DFT results

According to PBE0-D3(BJ), gaseous GeCl3(OiPr) has a r_min(Ge–Cl), centre to ligand of 2.107 angstrom, a longest Ge–Cl distance from central atom to ligand of 2.126 angstrom, a Ge-O bond length (central atom to ligand) of 1.731 angstrom, a q_IAO of the central Ge of 1.20 e and a Bader charge of the central Ge atom of 2.13 e.